* FeTaO4 in F222: r2SCAN+rVV10 net magnetic moment μ 0.00 μ_B/atom